Calculated properties

gamma-molybdenum monocarbide
functional: HSE
elastic constant C13: 180.4 GPa
elastic constant C33: 963.3 GPa
elastic constant C44: 295.7 GPa
νH: 0.214
polycrystalline longitudinal sound velocity: 9.269 km s⁻¹
polycrystalline transverse sound velocity: 5.591 km s⁻¹
experiment: MoC (phase not stated): Poisson's ratio = 0.2038 (298 K, sample density 7.60 g/cm3, not fully dense)